First-principles data

## In2Ga2TeSe5 (Cm)
PBEsol+D3(BJ) results
remark: doubtful
hole effective mass mh* harmonically averaged over directions: 0.675 m0

## TlGaCl₂F₄ (C2/m)
PBEsol results
remark: doubtful
hole effective mass mh* harmonically averaged over directions: 1.250 m0

## Li₂ThGeSe₃S (Pm)
PBEsol results
hole effective mass mh* harmonically averaged over directions: 0.433 m0
Hill shear modulus: 22.98 GPa
E_VRH: 58.52 GPa
highest Γ-point phonon frequency of the simulation cell: 269.9 1/cm
Hill-averaged Poisson ratio: 0.273
aggregate compressional wave velocity VP: 3.649 km/s

## Rb₂SnCl₂I₄ (C2/m)
r2SCAN results
hole effective mass mh* harmonically averaged over directions: 0.896 m0

## ScGa2AlN4 (Pmm2)
r2SCAN results
remark: doubtful
hole effective mass mh* harmonically averaged over directions: 1.369 m0

## SbLaO₃ (R3m)
vdW-DF-cx results
hole effective mass mh* harmonically averaged over directions: 1.208 m0
highest Γ-point phonon frequency of the simulation cell: 663.7 1/cm

## Ca₂TiPbO₆ (Fm3̄m)
mBEEF results
hole effective mass mh* harmonically averaged over directions: 1.251 m0

## Ba₅Bi₂O₂ (P4/mmm)
MS1 results
hole effective mass mh* harmonically averaged over directions: 0.195 m0

## Ga₄PAs₂Sb (P4̄m2)
r2SCAN results
hole effective mass mh* harmonically averaged over directions: 0.122 m0
Hill shear modulus: 44.81 GPa
E_VRH: 110.8 GPa
C11: 136.7 GPa
C12: 23.34 GPa

## BaCaPCl (R3m)
PBEsol results
hole effective mass mh* harmonically averaged over directions: 0.839 m0
Hill shear modulus: 16.55 GPa
E_VRH: 42.62 GPa
C11: 60.26 GPa
C12: 24.55 GPa

## CuFe₂IO₆ (R3)
r2SCAN results
remark: doubtful: two programs disagree under PBEsol
hole effective mass mh* harmonically averaged over directions: 5.977 m0

## CsPSSe₂ (Immm)
PBEsol results
remark: doubtful
hole effective mass mh* harmonically averaged over directions: 0.775 m0

## MgWO4 (P21/c)
GAM results
remark: doubtful
hole effective mass mh* harmonically averaged over directions: 3.498 m0

## Tl₂Li₃I₅ (C2/m)
LDA results
remark: doubtful: this method may have relaxed the cell to another structure than the given one
hole effective mass mh* harmonically averaged over directions: 0.510 m0
Hill shear modulus: 11.17 GPa
E_VRH: 29.34 GPa
highest Γ-point phonon frequency of the simulation cell: 337.9 1/cm

## ordered Cs₁.₅Na₁.₅P (R3̄m)
PBEsol+D3 results
hole effective mass mh* harmonically averaged over directions: 1.487 m0

## CsO₄I (F4̄3m)
PBEsol+D3(BJ) results
remark: doubtful
hole effective mass mh* harmonically averaged over directions: 2.753 m0

## CdHg₂Zn₂S₅ (R3m)
mBJ results
hole effective mass mh* harmonically averaged over directions: 0.542 m0

## Ir₄Sb₃AsSe₄ (R3)
N12 results
hole effective mass mh* harmonically averaged over directions: 0.385 m0
highest Γ-point phonon frequency of the simulation cell: 243.0 1/cm
energy relative to the composition-weighted average of IrSbSe and IrAsSe in their P213 forms: 19.63 meV atom⁻¹

## CaSiO₂S (P4mm)
LDA results
remark: doubtful
hole effective mass mh* harmonically averaged over directions: 1.175 m0

## Ag₃TiF₇ (R3m)
TASK results
remark: doubtful
hole effective mass mh* harmonically averaged over directions: 4.307 m0

## LuScV₂O₈ (I4̄m2)
PBEsol results
hole effective mass mh* harmonically averaged over directions: 5.250 m0
Hill shear modulus: 53.19 GPa
E_VRH: 142.9 GPa
C11: 264.9 GPa
C12: 69.06 GPa

## BeCd₂Hg₃Te₆ (P3m1)
r2SCAN results
hole effective mass mh* harmonically averaged over directions: 0.085 m0

## AgInCl₃Br (P1)
r2SCAN results
remark: doubtful
hole effective mass mh* harmonically averaged over directions: 1.839 m0

## CdAlSbS (R3m)
r2SCAN results
hole effective mass mh* harmonically averaged over directions: 0.227 m0

## Ba₄SbSe₂Br (I4/mmm)
PBEsol results
hole effective mass mh* harmonically averaged over directions: 0.278 m0
Hill shear modulus: 18.92 GPa
E_VRH: 47.66 GPa
C11: 82.65 GPa
C12: 9.63 GPa
C13: 9.79 GPa

## Y₂NaAgS₄ (Pm)
TASK results
hole effective mass mh* harmonically averaged over directions: 1.176 m0

## NaRbBi2S4 (C2)
AM05 results
hole effective mass mh* harmonically averaged over directions: 1.742 m0

## CsKGeCl6 (F-43m)
r2SCAN results
remark: doubtful
hole effective mass mh* harmonically averaged over directions: 1.762 m0

## YMoN₃ (Cmcm)
mBEEF results
remark: doubtful
hole effective mass mh* harmonically averaged over directions: 0.807 m0

## LiIrTe₂ (R3̄m)
BEEF-vdW results
hole effective mass mh* harmonically averaged over directions: 0.578 m0
Hill shear modulus: 20.84 GPa
E_VRH: 54.22 GPa
C11: 113.8 GPa
C12: 43.21 GPa

## CsKTe (R-3m)
PBEsol results
remark: doubtful
hole effective mass mh* harmonically averaged over directions: 3.361 m0

## LaGe₂TaO₈ (I4̄)
r²SCAN+D3(BJ)-ATM results
hole effective mass mh* harmonically averaged over directions: 1.386 m0